Calculated properties

At the revTPSS level, AlFe7 (No. 225) (in the unit cell of Ni7Al) shows a computed energy gap of 0.0 eV.